formula	symmetry	method	result
MnCoB2	Pmn21	PBEsol, quasi-harmonic to first order	average linear thermal expansion coefficient at 300 K (PBEsol) 6.5 ppm/K; average αL (PBEsol, 300–1000 K) 8.0 ppm/K; GGA-PBEsol mean Grüneisen coefficient at 300 K 1.49; isochoric thermal pressure coefficient at 300 K calculated with the PBEsol functional 5.76 MPa/K
TaV3B6	Amm2	DFT-r2SCAN	density ρ 7.55 g/cm^3; ΔE vs. competing phases 32 meV/atom; N(EF) 0.39 per eV per atom